formula  system  theory  remark  base-10 logarithm of the reaction probability per incident gas molecule at 300 °C, if not blocked by the layer
reaction Ti(CH3)2Cp2* → Ti(cyclo[CCHCHCHCH])(CH3)2(Cp)* + H* on Si-terminated C54-TiSi2(111) precovered with 3.9 N(CH3)2 per nm²  surface cell area 1.82 nm²  harmonic transition-state theory on RPBE//rev-vdW-DF2  the surface itself rearranges; the layer rearranges into a higher form than its reference, and a lower one may exist; the search may have missed a lower arrangement of the layer; the barrier may be far too high, as the top wasn't joined to the reactant; no saddle, as the path falls straight to the products; may be too fast, as any rise to the separated fragments isn't counted  -40.8
the reaction Ni(iPr-amd)2* → Ni(CH3CH(CH3)NC(CH2)NCH(CH3)CH3)(iPr-amd)* + H* on Ni/Si-terminated NiSi(111) precovered with 3.9 Cl per nm²  1.54 nm² cell, iPr-amd: N,N'-diisopropylacetamidinate  harmonic transition-state theory on RPBE//rev-vdW-DF2  the saddle has no imaginary mode on a rigid slab; the surface itself rearranges; the layer rearranges into a higher form than its reference, and a lower one may exist; the search may have missed a lower arrangement of the layer; may be too fast, as any rise to the separated fragments isn't counted  -43.1